AuZnGa (space group F-43m)
functional: DFT (PBEsol)
enthalpy of formation: -0.20 eV atom⁻¹